DFT results

PBEsol ΔSCF on r2SCAN geometries run on 4H-SiC, iridium in an interstitial position (Ir_i), 4H polytype, charge +1, atom: Ir with 3 C at 1.83 to 2.16 Å and 4 Si at 2.18 to 2.46 Å, part of the defect (remark: such values missed their lab check, which had only other elements; the frozen core may make Ir's shifts too large) finished: Ir 4f core-level shift with respect to Ir_Si in the +1 charge state = -0.82 eV